With r²SCAN+rVV10, we obtain for HfCl4 adsorbed on aminated monoclinic HfO2(001), with 3.8 bridging NH2 and 3.8 bridging OH per nm² (1.06 nm² cell) (remark: not checked against measurements; the slab has a lower form) a molecular adsorption energy, E(surface + molecule) − E(surface) − E(molecule) of -2.40 eV.
Calculations on dicarbonyl(methylcyclopentadienyl)(nitrosyl)molybdenum adsorbed on a full inhibitor layer of bis(dimethylamino)dimethylsilane (bound by SiMe2(NMe2)2 + H* → SiC4H12N* + C2H7N; 2.1 per nm²) on amorphous SiO2 with 4.1 OH per nm² (1.45 nm² cell) with optB88-vdW//r²SCAN+rVV10 (remark: not checked against measurements; one patch of a glass that a learned potential made; the slab has a lower form) yield a molecular adsorption energy, E(surface + molecule) − E(surface) − E(molecule) of -1.01 eV.
With optB88-vdW//r²SCAN+rVV10, we obtain for tricarbonyl(1,3-cyclohexadiene)ruthenium adsorbed on a full inhibitor layer of butanethiol (bound by BuSH → C4H9S* + ½ H2; 6.1 per nm²) on clean Cu(111) surface (surface cell area 1.48 nm²) (remark: not checked against measurements) a molecular adsorption energy, E(surface + molecule) − E(surface) − E(molecule) of -0.53 eV.
With rev-vdW-DF2//r²SCAN+rVV10, we obtain for tetrakis(dimethylamido)hafnium adsorbed on θ-TaN(0001) terminated by a full layer of NH at the next N sites (surface cell area 0.89 nm²) (remark: not checked against measurements; a structure isn't fully relaxed; its electronic state is in doubt) a molecular adsorption energy, E(surface + molecule) − E(surface) − E(molecule) of -0.79 eV.
With r²SCAN+rVV10, we obtain for HfCl4 adsorbed on a full inhibitor layer of (dimethylamino)trimethylsilane (bound by SiMe3(NMe2) → SiC3H9* + C2H6N*; 1.1 per nm²) on (2×2)-O/Ru(0001) with 1/4 ML of O at hcp sites (surface cell area 1.76 nm²) (remark: not checked against measurements; the inhibitors move aside, over an unknown barrier) a molecular adsorption energy, E(surface + molecule) − E(surface) − E(molecule) of -2.28 eV.
Calculations on H2O adsorbed on a full inhibitor layer of ethanol (bound by EtOH + OH* → C2H5O* + H2O; 3.4 per nm²) on amorphous WO3 with 4.1 OH/nm² (model of the native oxide on W) (surface cell area 1.46 nm²) with HSE06-D3(BJ)//r²SCAN+rVV10 (remark: r2SCAN+rVV10 missed its lab check on layers' densities and losses; one patch of a glass that a learned potential made) yield a molecular adsorption energy, E(surface + molecule) − E(surface) − E(molecule) of -0.49 eV.
Calculations on MoCl5 adsorbed on a full inhibitor layer of acetone (bound by acetone → C3H5O* + ½ H2; 4.7 per nm²), less one molecule per cell, on bare W(110) (1.48 nm² cell) with rev-vdW-DF2//r²SCAN+rVV10 (remark: not checked against measurements; the inhibitors move aside, over an unknown barrier) yield a molecular adsorption energy, E(surface + molecule) − E(surface) − E(molecule) of -2.56 eV.
With rev-vdW-DF2//r²SCAN+rVV10, we obtain for tetrakis(ethylmethylamido)hafnium adsorbed on Si(100)-(2×1), with one NH2 and one H on each dimer, and every NH2 on the same side of the row (1.18 nm² cell) (remark: not checked against measurements; crowded by its periodic images) a molecular adsorption energy, E(surface + molecule) − E(surface) − E(molecule) of -0.85 eV.
Calculations on bis(N,N'-diisopropylacetamidinato)manganese adsorbed on a full inhibitor layer of aniline (bound by aniline → C6H6N* + ½ H2; 4.5 per nm²) on bare TiN(100) (1.78 nm² cell) with rev-vdW-DF2//r²SCAN+rVV10 (remark: not checked against measurements) yield a molecular adsorption energy, E(surface + molecule) − E(surface) − E(molecule) of -0.62 eV.
With ωB97M-V//r²SCAN+rVV10, we obtain for (cyclopentadienyl)indium adsorbed on a full inhibitor layer of (dimethylamino)trimethylsilane (bound by SiMe3(NMe2) + H* → SiC3H9* + C2H7N; 2.7 per nm²), less one molecule per cell, on amorphous Al2O3 with 7.2 OH per nm² (1.11 nm² cell) (remark: not checked against measurements; one patch of a glass that a learned potential made; the slab has a lower form) a molecular adsorption energy, E(surface + molecule) − E(surface) − E(molecule) of -0.99 eV.
Calculations on HfCl4 adsorbed on a full inhibitor layer of pyridine (bound by pyridine → C5H4N* + H*; 2.0 per nm²), less one molecule per cell, on a-MoO3 with 4.1 OH/nm² (Mo native oxide model) (surface cell area 1.46 nm²) with r²SCAN+rVV10 (remark: not checked against measurements; a better pose may have been missed; one patch of a glass that a learned potential made) yield a molecular adsorption energy, E(surface + molecule) − E(surface) − E(molecule) of -1.78 eV.
With r²SCAN+rVV10, we obtain for MoCl5 adsorbed on a full inhibitor layer of hexanethiol (bound by HexSH → C6H13S* + ½ H2; 5.9 per nm²) on clean Mo(110) surface (surface cell area 1.54 nm²) (remark: not checked against measurements; the adsorbed precursor is ionized, so this holds only at about one per cell) a molecular adsorption energy, E(surface + molecule) − E(surface) − E(molecule) of -1.46 eV.
Calculations on RuO4 adsorbed on 2×1-reconstructed Ge(100) with both atoms of each dimer terminated by one H apiece (surface cell area 1.28 nm²) with rev-vdW-DF2//r²SCAN+rVV10 (remark: not checked against measurements; an electron probably moves on adsorption) yield a molecular adsorption energy, E(surface + molecule) − E(surface) − E(molecule) of -0.50 eV.
With ωB97M-V//r²SCAN+rVV10, we obtain for H2 adsorbed on β-Si3N4(0001) with 6.0 OH and 6.0 NH per nm², carrying the product of O-H* + Ru(dmpd)2 → O-Ru(dmpd)* + Hdmpd (surface cell area 1.50 nm²) (remark: not checked against measurements; the precursor's own reaction is doubtful; the slab has a lower form) a molecular adsorption energy, E(surface + molecule) − E(surface) − E(molecule) of -0.26 eV.
Calculations on MoCl5 adsorbed on a full inhibitor layer of 3-hexyne (bound by hexyne + H* → C6H11*; 2.8 per nm²) on OH-terminated wz-CoO(0001), 5.7 bridge-bonded OH per nm², a model for cobalt's native oxide (surface cell area 1.40 nm²) with rev-vdW-DF2//r²SCAN+rVV10 (remark: not checked against measurements; the adsorbed precursor is ionized, so this holds only at about one per cell; this method nearly closes the oxide's gap) yield a molecular adsorption energy, E(surface + molecule) − E(surface) − E(molecule) of -1.04 eV.